At the r2SCAN level, MnIr6Al5 [Cmmm, no. 65] shows a mean Bader charge on manganese atoms of 0.97 e, a mean Bader charge on iridium atoms of -2.05 e and a mean Bader charge on aluminum atoms of 2.27 e.
According to r2SCAN, Ba2VSe3F2 [Pnma, no. 62] has a mean Bader charge on barium atoms of 1.61 e, a mean Bader charge on vanadium atoms of 1.44 e, a mean Bader charge on selenium atoms of -0.98 e and a mean Bader charge on fluorine atoms of -0.86 e.
According to r2SCAN, Pd5Al2 [Pnma, no. 62] has a mean Bader charge on palladium atoms of -0.76 e and a mean Bader charge on aluminum atoms of 1.91 e.
At the r2SCAN level, SrZrV2O8 [P-3m1] shows a mean Bader charge on strontium atoms of 1.71 e, a mean Bader charge on zirconium atoms of 2.75 e, a mean Bader charge on vanadium atoms of 2.28 e and a mean Bader charge on oxygen atoms of -1.13 e.
According to r²SCAN+rVV10, C4H16In2N2S7Sb2 [C2/c] has a mean Bader charge on nitrogen atoms of -1.10 e, a mean Bader charge on hydrogen atoms of 0.17 e, a mean Bader charge on indium atoms of 1.32 e, a mean Bader charge on antimony atoms of 1.20 e, a mean Bader charge on carbon atoms of 0.24 e and a mean Bader charge on sulfur atoms of -0.94 e.
At the r²SCAN+rVV10 level, Rb4Pt2AsP [Amm2] shows a mean Bader charge on rubidium atoms of 0.73 e, a mean Bader charge on platinum atoms of -0.64 e, a mean Bader charge on arsenic atoms of -0.90 e and a mean Bader charge on phosphorus atoms of -0.74 e.
According to r2SCAN, MgMn6P4 [P-6m2, no. 187] has a mean Bader charge on magnesium atoms of 1.66 e, a mean Bader charge on manganese atoms of 0.58 e and a mean Bader charge on phosphorus atoms of -1.28 e.
At the r2SCAN level, Hf2Cu2Ga [P4/mbm] shows a mean Bader charge on hafnium atoms of 1.50 e, a mean Bader charge on copper atoms of -1.21 e and a mean Bader charge on gallium atoms of -0.60 e.
According to r²SCAN+rVV10, Na2ScNpTe4 [P2/m, no. 10] has a mean Bader charge on sodium atoms of 0.85 e, a mean Bader charge on scandium atoms of 1.72 e, a mean Bader charge on neptunium atoms of 1.66 e and a mean Bader charge on tellurium atoms of -1.27 e.
At the r2SCAN level, Ti5TaNb2 [Cm] shows a mean Bader charge on titanium atoms of 0.68 e, a mean Bader charge on tantalum atoms of -1.49 e and a mean Bader charge on niobium atoms of -0.96 e.
According to r2SCAN, Na2BiCrSe4 [P2/m, no. 10] has a mean Bader charge on sodium atoms of 0.86 e, a mean Bader charge on bismuth atoms of 1.18 e, a mean Bader charge on chromium atoms of 1.31 e and a mean Bader charge on selenium atoms of -1.05 e.
At the r2SCAN level, MoZnAl2 [I4/mmm, no. 139] shows a mean Bader charge on molybdenum atoms of -1.47 e, a mean Bader charge on zinc atoms of -0.35 e and a mean Bader charge on aluminum atoms of 0.91 e.
At the r²SCAN+rVV10 level, Na3Tl3AgCl8 [C2/m, no. 12] shows a mean Bader charge on sodium atoms of 0.88 e, a mean Bader charge on thallium atoms of 0.73 e, a mean Bader charge on silver atoms of 0.86 e and a mean Bader charge on chlorine atoms of -0.71 e.
According to r²SCAN+rVV10, Rb4Y3UTe8 [R-3m, no. 166] has a mean Bader charge on rubidium atoms of 0.78 e, a mean Bader charge on yttrium atoms of 1.89 e, a mean Bader charge on uranium atoms of 1.72 e and a mean Bader charge on tellurium atoms of -1.31 e.
At the r2SCAN level, YSc2B6 [P6/mmm, no. 191] shows a mean Bader charge on yttrium atoms of 1.63 e, a mean Bader charge on scandium atoms of 1.60 e and a mean Bader charge on boron atoms of -0.81 e.
At the r2SCAN level, Mg3Pd7 [C2/m, no. 12] shows a mean Bader charge on magnesium atoms of 1.60 e and a mean Bader charge on palladium atoms of -0.69 e.
According to r2SCAN, La5Al9 [R-3m, no. 166] has a mean Bader charge on lanthanum atoms of 1.10 e and a mean Bader charge on aluminum atoms of -0.61 e.
According to r2SCAN, CaLaAgS3 [Pnma, no. 62] has a mean Bader charge on silver atoms of 0.24 e, a mean Bader charge on calcium atoms of 1.55 e, a mean Bader charge on lanthanum atoms of 1.92 e and a mean Bader charge on sulfur atoms of -1.24 e.
At the r2SCAN level, Ca2EuIrO6 [R-3] shows a mean Bader charge on calcium atoms of 1.60 e, a mean Bader charge on europium atoms of 1.95 e, a mean Bader charge on iridium atoms of 2.10 e and a mean Bader charge on oxygen atoms of -1.21 e.
According to r²SCAN+rVV10, CsTl2ZrBr8 [P2/m] has a mean Bader charge on cesium atoms of 0.87 e, a mean Bader charge on thallium atoms of 0.71 e, a mean Bader charge on zirconium atoms of 2.27 e and a mean Bader charge on bromine atoms of -0.57 e.
According to r2SCAN, Ti5Si2Te [I4/mcm, no. 140] has a mean Bader charge on titanium atoms of 1.04 e, a mean Bader charge on silicon atoms of -1.74 e and a mean Bader charge on tellurium atoms of -1.73 e.
At the r²SCAN+rVV10 level, Na2HgAuBr6 [P1, no. 1] shows a mean Bader charge on sodium atoms of 0.88 e, a mean Bader charge on mercury atoms of 0.71 e, a mean Bader charge on gold atoms of 0.47 e and a mean Bader charge on bromine atoms of -0.49 e.
At the r2SCAN level, Sr5Si4 [C2/m, no. 12] shows a mean Bader charge on strontium atoms of 1.27 e and a mean Bader charge on silicon atoms of -1.58 e.
According to r2SCAN, Y2Ir4CuGe3 [P-4m2] has a mean Bader charge on yttrium atoms of 1.85 e, a mean Bader charge on iridium atoms of -1.16 e, a mean Bader charge on copper atoms of 0.09 e and a mean Bader charge on germanium atoms of 0.29 e.